formula	space group	case	functional	remark	result
an O vacancy with added H and F near the interface of amorphous SiO2 on amorphous InGaZnO4 (model 2)	-	0.5 Å into the amorphous InGaZnO4 from interface 1	DFT-HSE06	one site in one model; includes a wider rearrangement of the stack; a lower structure may be missing; not checked against measurements	passivation reaction energy (negative if exothermic) exchanging atoms with H2 molecules and F2 molecules (Fermi level at mid-gap of amorphous InGaZnO4) -5.39 eV; passivation reaction energy (negative if exothermic) from HF (Fermi level at mid-gap of amorphous InGaZnO4) -2.48 eV
the gas-phase dissociation HOCl⁺ → ClO + H⁺	-	-	ωB97M-V//ωB97X-D3(BJ)	not checked against measurements	dissociation energy at 0 K 6.48 eV
amorphous In-Ga mixed oxide with a molar In-to-Ga ratio of 3:1	-	In atom (bonded to 5 O; 3.02 Å from the defect) at an O vacancy holding two H (charge 0; as two H on metals; the missing O was bonded to 1 In and 2 Ga; nearest metals Ga at 1.9 Å, Ga at 2.0 Å, In at 2.3 Å, In at 3.2 Å and Ga at 3.2 Å)	DFT-r2SCAN	such values missed their lab check, which had only other elements; a learned potential made the glass; the sign means little, as η is near 1	quadrupole coupling C_Q of ¹¹⁵In 188 MHz; field-gradient asymmetry η 0.93
amorphous In-Ga mixed oxide with a molar In-to-Ga ratio of 1:1	-	O atom (bonded to 3 In; 2.72 Å from the defect) at interstitial H (charge +1; as a hydroxyl; nearest metals Ga at 2.4 Å, In at 2.7 Å, Ga at 3.0 Å, Ga at 3.0 Å and In at 3.1 Å)	LAK on r²SCAN geometries	such values missed their lab check; a learned potential made the glass	quadrupole coupling C_Q of ¹⁷O 2.86 MHz
Zr5Te4	I4/m	r2SCAN structure	DFT-PBEsol	-	ballistic conductance per area (across the (001) plane) 0.288 ×10¹⁵ S/m²; ballistic conductance per area (across the (100) plane) 0.301 ×10¹⁵ S/m²; ballistic conductance per area (across the (110) plane) 0.295 ×10¹⁵ S/m²; ballistic conductance per area (across the (101) plane) 0.286 ×10¹⁵ S/m²; ballistic conductance per area (across the (111) plane) 0.285 ×10¹⁵ S/m²
6-cation-layer unsupported (001) slab of anatase TiO<sub>2</sub> (space group I41/amd)	-	2 by 2 cell, each surface having taken up 1 H<sub>2</sub>O for every 57 Å²	r²SCAN+rVV10	not checked against measurements; sensitive to the arrangement of H; the k-mesh can miss a band edge	ionisation energy (mean of both faces) 6.99 eV; electron affinity (mean of both faces) 4.47 eV; theoretical band gap (counting any surface states) 2.52 eV
gaseous methanesulfonic acid (MeSO3H)	-	O atom (bonded to S; one of 2 alike), free molecule	HSE06 ΔSCF on r²SCAN+rVV10 geometries	-	core-level O 1s binding energy (from the vacuum level, calibrated to one measured line) 538.40 eV; core-level O 1s binding-energy shift (relative to O bonded to 2 H in gaseous H2O) -1.50 eV
the gas-phase reaction Co(MeCp)(cod) + NH3 → Co(NH2)(cod) + MeCpH	-	cod: 1,5-cyclooctadiene	ωB97M-V//PBE0-D3(BJ)	not checked against measurements; unsure, as CCSD(T) disagrees; a ground state's spin is unsure	reaction enthalpy at 298 K 163.4 kJ/mol; Gibbs energy of reaction at 298 K and 1 bar 139 kJ/mol; Gibbs energy of reaction at 500 K and 1 bar 122 kJ/mol; Gibbs energy of reaction at 700 K and 1 bar 105 kJ/mol
diamond cubic Si	Fd-3m	interstitial Y, charge +1, spin 1, about C3v symmetry, nucleus: Si with 4 Si at 2.35 to 2.36 Å, 5.99 Å from the atom with the most spin, mean of 3 alike	DD-PBE0 on HSE06 geometries	the ground state is unsure	net spin on the atom (in its Voronoi cell) 0.007 electrons
Sr + Y system (two neutral atoms in free space)	-	lowest-energy electronic solution found, vs. two non-interacting atoms	scalar-relativistic LDA	not checked against measurements	interaction energy (2.2 Å apart) 1.978 eV; interaction energy (2.4 Å apart) 0.772 eV; interaction energy (2.6 Å apart) 0.145 eV; interaction energy (2.8 Å apart) -0.267 eV; interaction energy (3 Å apart) -0.503 eV
shorted parallel-plate capacitor made of (0001)-oriented WZ Ga<sub>0.67</sub>Sc<sub>0.33</sub>N and (111)-oriented, tantalum-terminated TaN electrodes	-	8-cation-layer film, minority cations ordered in zigzag chains, rocksalt TaN electrodes strained to the film lattice, monodomain	r²SCAN+rVV10	not checked against measurements; the electrode is strained by up to 6.5%; an interface reacted	out-of-plane zero-field polarization of the structure in the film's middle (counted from the layered hexagonal structure) 112.2 μC/cm²; electric displacement field in the film's middle 110.0 μC/cm²; out-of-plane strain in the film's middle (relative to the bulk at the same in-plane lattice) 0.3 %
amorphous InGaZnO<sub>4</sub> cooled from the melt at 270 K/ps	-	H atom (of a hydroxyl; nearest O at 1.002 and 1.67 Å; its O has Ga at 1.89 Å (which has 5 O), In at 2.27 Å (6 O), Ga at 2.31 Å (5 O)) at interstitial H (charge +1; as a hydroxyl; nearest metals Ga at 2.5 Å, Ga at 2.6 Å, Ga at 2.7 Å, In at 2.8 Å and Zn at 2.8 Å)	LAK on r²SCAN geometries	such values missed their lab check, which had only other elements; a learned potential made the glass	quadrupole coupling C_Q of ²H 0.185 MHz; field-gradient asymmetry η 0.08
perovskite BaSnO3	-	(001) film at -3% biaxial strain, space group I4/mcm	r²SCAN+rVV10	not checked against measurements	mean bond length of Ba 2.856 Å; shortest bond of Ba 2.783 Å; effective coordination number of Ba 11.4; largest displacement of Ba from its ideal site 0.00 Å; mean bond length of Sn 2.034 Å; shortest bond of Sn 2.007 Å
monoclinic ZrO<sub>2</sub>	-	point defect Re<sub>Zr</sub>, N↑ − N↓ equivalent to 2 μB at q = +1 and 3 μB at q = 0	DD-r²SCAN	a lower electronic state was found; the host also self-traps holes; such barriers missed their lab check, and real ones can be far lower	Marcus capture barrier (hole capture at charge 0) 0.44 eV
TaCl5 adsorbed on α-quartz SiO2(0001) with 9.7 geminal silanols per nm²	-	coverage 0.70 per nm², intact	RPBE-D3//r²SCAN+rVV10	the same calculation in r2SCAN+rVV10 missed its lab check	adsorption energy (negative if bound) -0.76 eV
Ir	Fm-3m	unsupported (110) film with a thickness of 3 nm, made, 22 monolayers	RPBE on rescaled r²SCAN geometries	-	density of states at the Fermi level 1.07 states/(eV atom)